First-principles data

LaGaBi2 (space group P6/mmm) by r²SCAN-L → density of states within about 0.4 eV of the Fermi level 0.307 states/eV per atom
Ca2PtAl3 (space group P63/mmc), neutral Al on the Pt site, 36-atom cell by optB88-vdW → density of states within about 0.4 eV of the Fermi level 0.359 states/eV per atom
Pt5PdGe2Si (space group Cm), neutral vacant Pt site (site 1 of 3), 27-atom cell by r²SCAN+D3(BJ) → density of states within about 0.4 eV of the Fermi level 0.213 states/eV per atom
TaMo3S4Se4 (space group P1), As substitutional on Se (site 3 of 4), 1 in 8 by BEEF-vdW → density of states within about 0.4 eV of the Fermi level 0.449 states/eV per atom
NbRuCu4 (space group F-43m), Pd substitutional on Ru, 25% Pd by HSE06 → density of states within about 0.4 eV of the Fermi level 0.383 states/eV per atom
Al4Hf2ZrC6 (space group R-3m), neutral H in an interstitial position, 52-atom cell by HISS → density of states within about 0.4 eV of the Fermi level 0.051 states/eV per atom
TiCoGe (space group P31m), Pd substitutional on Ge (next to 3 Co and 6 Ti), 1 in 9 by TM → density of states within about 0.4 eV of the Fermi level 0.621 states/eV per atom, spin polarisation near the Fermi level 11.52 %, net spin moment of the cell 7.433 μB, largest spin moment on one atom 1.225 μB
TiZn2Al5 (space group P-1) by PBEsol → density of states within about 0.4 eV of the Fermi level 0.361 states/eV per atom
Pt3SeS3Te2 (space group P3m1), neutral S interstitial, 36-atom cell by rVV10 → density of states within about 0.4 eV of the Fermi level 0.358 states/eV per atom
InGaAlSb3 (space group Amm2), Ge substitutional on Al, 1 in 4 by r2SCAN → density of states within about 0.4 eV of the Fermi level 0.338 states/eV per atom
In3Se4 (space group R-3m), Mg substitutional on In (3-fold site), 1 in 12 by r²SCAN+rVV10 → density of states within about 0.4 eV of the Fermi level 0.129 states/eV per atom
Mn3Co4Pt (space group P4mm), neutral Co vacancy (next to 4 Co and 8 Mn), 32-atom cell by PBEsol (remark: doubtful) → density of states within about 0.4 eV of the Fermi level 1.368 states/eV per atom, spin polarisation near the Fermi level -15.81 %, net spin moment of the cell 9.399 μB, largest spin moment on one atom 1.885 μB
Nb4NiPt3 (space group Fmm2) by r2SCAN → density of states within about 0.4 eV of the Fermi level 0.854 states/eV per atom, energy of mixing from NbPt and NbNi in the Pmma structure 12.62 meV/atom
Nb2Mn3Ge (space group R-3m), neutral Ge-on-Nb antisite, 24-atom cell by mBEEF → density of states within about 0.4 eV of the Fermi level 0.741 states/eV per atom, spin polarisation near the Fermi level -16.84 %, largest spin moment on one atom 2.456 μB
6R-TaS2, C substitutional on S (site 3 of 4), 1 in 16 by r²SCAN+D3(BJ) → density of states within about 0.4 eV of the Fermi level 0.400 states/eV per atom
Zr2Pd2Cu2GaAl (space group P-4m2), neutral vacant Cu site, 32-atom cell by HSE06 → density of states within about 0.4 eV of the Fermi level 0.351 states/eV per atom